First-principles data

NbTe₄ (C2/c, #15), Lu atom occupying a Nb lattice site, substitution level 1/6 / AM05 (remark: doubtful: it includes the strain energy of another functional's geometry) / substitution energy: -1.41 eV
Pd₂P (Fm3̄m, #225), (111)-oriented surface, 19.6 Å thick film / r2SCAN / surface energy σ: 0.82 J m⁻²
CuBiSeTe (R3̄m, #166), 2D sheet, layer count 1 / HSE06+D3 / conduction band minimum below the vacuum level: 4.43 eV
AlB₂ (P6/mmm, #191), Ge atom occupying an Al lattice site, substitution level 1/8 / LDA (remark: doubtful: it includes the strain energy of another functional's geometry) / substitution energy: 2.33 eV
Ba2Au3Sn4Ge (P-4m2), neutral Au vacancy (5-fold site), 30-atom cell, from the pure elements / AM05 (remark: doubtful: it includes the strain energy of another functional's geometry) / formation enthalpy: 1.26 eV
Ti₂PtSi₂ (P4/mbm, #127), (100)-oriented surface, 15.4 Å thick film / MGGAC / vacuum work function: 4.05 eV
Pt₃AgCu₂Al₂ (Pmmm, #47), neutral Al-on-Cu antisite defect, cell size N_atoms = 32 / r2SCAN / avg. 1NN radial relaxation around the defect (+ outward, − inward): 0.009 angstrom / displacement d_max of the most displaced host atom: 0.175 angstrom
NaLi₂LaBi₂ (C2/m, #12), neutral vacancy on the Na sublattice, 24-atom supercell, referenced to the pure elements / SCAN+rVV10 (remark: doubtful: it includes the strain energy of another functional's geometry) / formation enthalpy: 1.14 eV
Li2HgBr4 (I-4) / HSE06 / lattice parameter a: 5.928 angstrom / cell parameter along the c axis: 12.00 angstrom / crystal density: 4.207 g/cm³ / mean nearest-neighbour (NN) spacing: 2.554 angstrom / avg. distance from Li to its 4 NNs: 2.540 angstrom
Ge5Si (C2/m), (110) surface, 7.6 Å film, hydrogen-capped / mBEEF / ionization potential: 5.29 eV
ZrNbRu₂ (Fm3̄m, #225), neutral Zr-on-Ru antisite defect, 32-atom supercell, referenced to the pure elements / r2SCAN / formation enthalpy: 0.58 eV
PbHfO3 (C2/m), (110) surface, 7.5 Å film / r2SCAN+rVV10 (remark: doubtful: it includes the strain energy of another functional's geometry) / surface energy σ: 0.76 J m⁻²
Ca2CdO3 (P-3m1), (10-10) surface, 11.7 Å film / r2SCAN / conduction band minimum below the vacuum level: 2.30 eV
Mg₃Y₃Zn₂Al (P6̄2m, #189) / PET-OMat-S (machine-learned potential) (remark: doubtful: it relaxed to a cell whose proportions differ from the given one's by over 8%) / shear modulus (VRH average): 24.76 GPa / Young's modulus E in the Hill approximation: 64.55 GPa / C11: 75.29 GPa / C12: 34.81 GPa / C13: 50.11 GPa / C33: 76.23 GPa
Mg4Au5Cu (P4/mmm), Mn substituting for Mg (14-fold site), 12.5% Mn / r2SCAN / mean dopant-site bond length (CN = 14): 2.963 angstrom / change in cell volume per atom: -0.517 %
MnHgSe₂ (R3̄m, #166), (112̄0)-oriented surface, 10.0 Å thick film / HSE06 (remark: doubtful: it includes the strain energy of another functional's geometry) / surface energy σ: 0.31 J m⁻²
Sr₃As₂ (P3̄m1, #164) / WC / average electron effective mass: 0.15 mₑ
Sr₂YRh₄Sb₃ (P4̄m2, #115), neutral vacancy on the Rh sublattice (site 3 of 3), 30-atom supercell, referenced to the pure elements / r2SCAN / formation enthalpy: 0.92 eV
MnSe (P4/nmm, #129) / r2SCAN+rVV10 / largest atomic spin magnetic moment: 4.212 μ_B
SiS₂ (Pna2₁, #33), (010)-oriented surface, 11.6 Å thick film / HSE06 / conduction band minimum below the vacuum level: 3.71 eV
ordered BaZr₀.₅Ti₀.₅O₃ (P4mm, #99), Sc atom occupying a Ti lattice site, substitution level 1/4 / r2SCAN / net magnetic moment of the simulation cell (spin only): 0.999 μ_B / largest atomic spin magnetic moment: 0.118 μ_B
ScRu₂P₂ (I4/mmm, #139) / optB86b-vdW / density of states within about 0.4 eV of the Fermi energy: 0.395 states/eV per atom
RuO2 (P42/mnm), Ca substituting for Ru, 1 in 8 / HSE06 (remark: doubtful: it includes the strain energy of another functional's geometry) / substitution energy: -1.69 eV
Y₃Cu₂Al (P4/mmm, #123) / PBEsol / bulk modulus: 74 GPa